| formula | space group | functional | result |
|---|---|---|---|
| Ni₄RhAl₅ | P4/mmm, no. 123 | r²SCAN | shortest Ni–Al distance 2.48 angstrom; shortest Rh–Al distance 2.56 angstrom |
| LaPdSiN | P4/nmm | r²SCAN | shortest Si–N distance 1.74 angstrom; shortest Pd–Si distance 2.42 angstrom; shortest La–N distance 2.43 angstrom |
| NiSbTe₃ | C2/m, no. 12 | r2SCAN+rVV10 | shortest Ni–Te distance 2.58 angstrom; shortest Sb–Te distance 2.87 angstrom |
| AgGeBO₄ | I4̄, no. 82 | r²SCAN | shortest B–O distance 1.48 angstrom; shortest Ge–O distance 1.75 angstrom; shortest Ag–O distance 2.34 angstrom |
| Ba₂BiAs₂ | Cmmm, no. 65 | r2SCAN+rVV10 | nearest-neighbour As–As distance 2.64 angstrom; shortest Bi–As distance 3.07 angstrom; shortest Ba–As distance 3.31 angstrom |
| Ca₂CoIrO₆ | P2₁/c, no. 14 | r2SCAN+U | shortest Ir–O distance 1.93 angstrom; shortest Co–O distance 2.05 angstrom; shortest Ca–O distance 2.31 angstrom |
| WNi₁₄Al | P4/mmm, no. 123 | r²SCAN | nearest-neighbour Ni–Ni distance 2.46 angstrom; shortest Ni–Al distance 2.49 angstrom; shortest W–Ni distance 2.49 angstrom |
| CsLiSe | P4/nmm, no. 129 | r2SCAN+rVV10 | shortest Li–Se distance 2.67 angstrom; shortest Cs–Se distance 3.57 angstrom |